A Ga atom (bonded to 4 O; 3.43 Å from the defect) at an O vacancy (charge 0; the missing O was bonded to 3 Ga; nearest metals Ga at 1.5 Å, Ga at 1.6 Å, Ga at 2.4 Å, In at 3.4 Å and Ga at 3.4 Å) in amorphous In-Ga-O with In:Ga = 1:1 was studied in HSE06 on r²SCAN geometries (remark: such values missed their lab check; a learned potential made the glass), where its ⁷¹Ga quadrupolar coupling constant C_Q equals 15.2 MHz.

A Ga atom (bonded to 4 O; 3.35 Å from the defect) at interstitial H (charge +1; as a hydroxyl; nearest metals Ga at 2.5 Å, Ga at 2.5 Å, In at 2.8 Å, In at 2.8 Å and Ga at 3.2 Å) in amorphous InGaZnO4 was studied in HSE06 on r²SCAN geometries (remark: such values missed their lab check; a learned potential made the glass; includes a lasting rearrangement of the glass), where its ⁷¹Ga quadrupolar coupling constant C_Q equals 28.9 MHz.

A Ga atom (bonded to 4 O; 3.76 Å from the defect) at interstitial H (charge +1; as a hydroxyl; nearest metals Ga at 2.3 Å, Ga at 2.4 Å, Zn at 2.5 Å, Zn at 2.6 Å and Ga at 3.1 Å) in In-Ga-Zn oxide (amorphous, 1:4:1 metal atomic ratio) was studied in r2SCAN (remark: such values missed their lab check; a learned potential made the glass), where its ⁷¹Ga quadrupolar coupling constant C_Q equals 9.8 MHz and its asymmetry parameter of the nuclear quadrupole interaction equals 0.15.

Within r2SCAN, a Ga atom (bonded to 4 O; 3.97 Å from the defect) at interstitial H (charge -1; as a hydroxyl; nearest metals Ga at 2.5 Å, Zn at 2.6 Å, Ga at 2.7 Å, Zn at 2.8 Å and Ga at 3.0 Å) in amorphous Ga-Zn-O with Ga:Zn = 5:1 (remark: such values missed their lab check; a learned potential made the glass; metals trap two of the electrons) is found to have a ⁷¹Ga quadrupolar coupling constant C_Q of 28.8 MHz and an asymmetry parameter of the nuclear quadrupole interaction of 0.47.

Within HSE06 on r²SCAN geometries, a Ga atom (bonded to 5 O; 3.77 Å from the defect) at an O vacancy holding one H (charge +1; as H on metal; the missing O was bonded to 3 Ga; nearest metals Ga at 2.0 Å, Ga at 2.0 Å, Ga at 2.2 Å, Ga at 3.1 Å and Ga at 3.3 Å) in amorphous Ga2O3 (remark: such values missed their lab check; a learned potential made the glass) is found to have a ⁷¹Ga quadrupolar coupling constant C_Q of 29.7 MHz.

A Ga atom (bonded to 5 O; 3.97 Å from the defect) at an O vacancy holding one H (charge -1; as H on metal; the missing O was bonded to 3 In; nearest metals In at 1.8 Å, In at 2.3 Å, In at 2.5 Å, Zn at 2.9 Å and Ga at 3.0 Å) in amorphous In-Ga-Zn oxide (In:Ga:Zn = 2:3:1) was studied in HSE06 on r²SCAN geometries (remark: such values missed their lab check; a learned potential made the glass; metals trap two of the electrons, and in HSE06 such forms are almost never as stable as charge +1), where its ⁷¹Ga quadrupolar coupling constant C_Q equals -9.1 MHz.

A Ga atom (bonded to 5 O; to 4 O without the defect; 2.56 Å from the defect) at interstitial H (charge -1; as a hydroxyl; nearest metals Ga at 2.5 Å, Ga at 2.6 Å, In at 2.6 Å, Ga at 2.8 Å and In at 2.8 Å) in amorphous In-Ga oxide (In:Ga = 1:2) was studied in HSE06 on r²SCAN geometries (remark: such values missed their lab check; a learned potential made the glass; metals trap two of the electrons, and in HSE06 such forms are almost never as stable as charge +1; includes a lasting rearrangement of the glass), where its ⁷¹Ga quadrupolar coupling constant C_Q equals -25.2 MHz.

A Ga atom (bonded to 4 O; 3.92 Å from the defect) at interstitial H (charge -1; as a hydroxyl; nearest metals Ga at 2.3 Å, Ga at 2.6 Å, Zn at 2.6 Å, Ga at 2.7 Å and In at 2.9 Å) in amorphous In-Ga-Zn oxide (In:Ga:Zn = 3:2:1) was studied in LAK on r²SCAN geometries (remark: such values missed their lab check; a learned potential made the glass; it may ionize in a larger cell; metals trap two of the electrons, and in HSE06 such forms are almost never as stable as charge +1), where its ⁷¹Ga quadrupolar coupling constant C_Q equals -20.9 MHz.